When a C atom (in C11H24HfN3, which has no bond to the surface; bonded to H, 2 C and Hf; one of 5 alike) of reacted HfCp(NMe2)3 (turned into C11H24HfN3 (with H from the slab, with no bond to the surface)) on TiN(111), with a full layer of O in the places of the next N, and H on one O in three (coverage 0.62 per nm²) is calculated with PBEsol ΔSCF on r2SCAN+rVV10 geometries (remark: its lab check passed, but had no case like this; an idealized termination; other products may be lower; the hole is probably overscreened in this small cell; a charge-transfer final state, so the main line may lie higher), the C 1s BE (vs. EF, one-point calibration to experiment) is 285.86 eV.